First-principles data

Co$_{10}$NiIr [No. 156] was studied in DFT (PBE), where its E$_{form}$ equals 0.04 eV/atom.

Within r²SCAN+rVV10, β-FeSe [No. 129] (remark: not the ground state; doubtful) is found to have a min. optical phonon freq. at Γ (imag. as negative) of 149.7 1/cm.

SnGe$_{3}$SSe$_{3}$ [No. 6] (under 2 GPa) was studied in HSE06 hybrid DFT, where its calculated lowest direct bandgap equals 1.288 eV.

AgCu$_{2}$Al [No. 187] was studied in DFT (PBE) (remark: doubtful), where its electronic density of states near the Fermi level (within about 0.2 eV) equals 0.209 states/eV per atom.

Within AM05, CdSn$_{3}$O$_{4}$ [No. 156] is found to have an E$_{form}$ of -1.09 eV/atom.

A nanosheet of Si$_{3}$C$_{5}$ (under an in-plane biaxial strain of +1.6%) was studied in DFT (PBEsol) (remark: doubtful), where its ionization potential equals 4.92 eV.

TiGeSi [No. 22] ((001)-plane biaxial strain: +1%) was studied in DFT (PBEsol), where its electronic density of states near the Fermi level (within about 0.2 eV) equals 0.355 states/eV per atom, its E(ε) − E(0) equals 2.261 meV atom⁻¹ and its mean in-plane normal stress in the tension-positive convention equals 2.775 GPa.

In$_{4}$Te$_{2}$SeS [No. 42] ((010)-plane biaxial strain: -1%) was studied in DFT-LDA, where its E(ε) − E(0) equals 1.216 meV atom⁻¹ and its mean in-plane normal stress in the tension-positive convention equals -0.694 GPa.

Within DFT (PBEsol), Sc$_{2}$GaAlO$_{6}$ [No. 146] ((0001)-plane biaxial strain: -1.5%) is found to have an E(ε) − E(0) of 6.679 meV atom⁻¹ and a mean in-plane normal stress in the tension-positive convention of -6.614 GPa.

Within r2SCAN meta-GGA, GaAlB$_{2}$N$_{4}$ [No. 38] (under uniaxial strain of -1% in the [100] direction) is found to have an electron effective mass of 0.47 m0.

monoclinic AlNbO$_{4}$ (under uniaxial strain of +0.5% in the [001] direction) was studied in DFT (PBEsol), where its maximum first-shell bond length around oxygen equals 2.185 Å and its average lateral strain equals -0.145 %.

Within r²SCAN+rVV10+SOC, CaCdPF [No. 129] is found to have an E$_{form}$ of -1.96 eV/atom.